Compound; Space group; Functional; DOS at EF with SOC [per eV per atom]
Ba₂RhPd₃Bi₄; P4̄m2; r2SCAN+rVV10; 0.57
NbWMoCr; F4̄3m; DFT-r2SCAN; 0.58
Ca₃Pd₆Bi₅; Immm; DFT-r2SCAN; 0.43
W₃Ga; Pm3̄n; DFT-r2SCAN; 0.38